Computed values

BeGa2S4 [I-4]
functional: hybrid DFT (HSE06)
calculated least direct gap: 3.92 eV